When Zr2Co12P7 (P-6) is calculated with r2SCAN, the avg. Bader charge (Zr) is 1.76 e, the avg. Bader charge (Co) is 0.11 e and the avg. Bader charge (P) is -0.68 e.
Experiment gives BaTa2O6 (orthorhombic) a band gap of 4.1 eV. Experiment gives BaTa2O6 (tetragonal, P4/mbm) a band gap of 3.8 eV. When BaTa2O6 (P-31m) is calculated with GW (G0W0 from r2SCAN), the calculated smallest direct band-gap energy Eg,dir is 6.82 eV, the Z factor at the valence band edge is 0.77, the quasi-particle pole strength at the conduction band bottom is 0.81, the calculated Eg^SOC is 6.59 eV and the calculated smallest direct gap including spin–orbit coupling (SOC) is 6.77 eV.